First-principles data

r2SCAN predicts that rhombohedral CuGe64 in R-3m has an atomic volume of 22.8 Å3/atom.

r2SCAN gives monoclinic Mn5Si in C2/m an incompressibility of 114 GPa.

r2SCAN+D4 predicts that rhombohedral RbCr2Te4 in R-3m has an E_exf of 29.3 meV Å⁻² and an exfoliation energy excluding the vdW contribution of 16.1 meV Å⁻².

r2SCAN predicts that cubic Ta6NiOs in Pm-3 has an atomic volume of 16.6 Å3/atom.

r2SCAN predicts that the (110) surface of Tm5Ru2 in C2/c has an E_surf of 1.30 J m-2.

r2SCAN predicts that rhombohedral TiZnGa14As16 in R3m has an atomic volume of 22.9 Å3/atom.

r2SCAN predicts that orthorhombic Y4AuS2 in Cmcm has an atomic volume of 24.2 Å3/atom.

r2SCAN gives orthorhombic AuHf3N2 in Cmcm a formation energy per atom of -1.46 eV atom⁻¹.

r2SCAN gives the H interstitial in rhombohedral Y3PdCu in R3 a change in the cell's net magnetic moment due to a single hydrogen interstitial of -0.03 μB.

r2SCAN predicts that the (213) surface of tetragonal TiNbRh2 in I4/mmm has a vacuum work function of 4.02 eV.

r2SCAN gives trigonal Nb2AgC in P-3m1 a net magnetic moment μ of 0.00 μ_B/atom.

r2SCAN+U+rVV10 predicts that trigonal nickel(II) hydroxide in P-3m1 has an incompressibility of 73 GPa. When it is measured, the bulk modulus is 88 GPa.

HSE06+D3 predicts that monoclinic ordered Cs2LiGa0.75Al0.25As2 in C2 has an atomic volume of 26.5 Å3/atom.

r2SCAN gives orthorhombic Sc2SnO in Pnma a net magnetic moment μ of 0.09 μ_B/atom.

r2SCAN gives hexagonal SrZnSi in P63/mmc a ρ_calc of 4.21 g/cm³, an energy relative to the most stable decomposition products of -59 meV atom⁻¹, a cohesive energy per atom of 3.16 eV atom⁻¹ and a N(E_F) of 0.17 per eV per atom. Experimentally, SrZnSi (P63/mmc) has a density of 4.13 g/cm³ (Ni2In type, direct density measurement).

r2SCAN predicts that the (001) surface of La11Al12O35 in Amm2 has an E_surf of 1.62 J m-2.

r2SCAN predicts that CsTa12Ge3C6Cl6 in P-62m has a ρ_calc of 9.54 g/cm³, an energy relative to the most stable decomposition products of 172 meV atom⁻¹, a cohesive energy per atom of 6.55 eV atom⁻¹ and a N(E_F) of 0.36 per eV per atom.

r2SCAN predicts that the (100) surface of triclinic Hf2Ta4Rh5Ir2Sb7 in P1 (remark: may be polar) has an E_surf of 1.70 J m-2.

r2SCAN predicts that the (210) surface of orthorhombic ordered In0.25Ga0.75Sb in Pmn21 has an E_vac − E_VBM of 4.70 eV.

r2SCAN gives orthorhombic Ta11CrGe24 in C222 a net magnetic moment μ of 0.07 μ_B/atom.

r2SCAN gives Na6LiAl3Ge2O12 in Pc a ρ_calc of 3.10 g/cm³, an energy relative to the most stable decomposition products of 15 meV atom⁻¹ and a cohesive energy per atom of 4.92 eV atom⁻¹.

r2SCAN predicts that orthorhombic PbY2WO7 in Cmcm has a ρ_calc of 7.37 g/cm³, an energy relative to the most stable decomposition products of 79 meV atom⁻¹ and a cohesive energy per atom of 6.39 eV atom⁻¹.

HSE06+D3 gives tetragonal In2SnS in I-42d a theoretical electronic band gap of 0.42 eV.

r2SCAN gives the (001) surface of K2InGaSeS3 in C2/c an E_surf of 0.26 J m-2.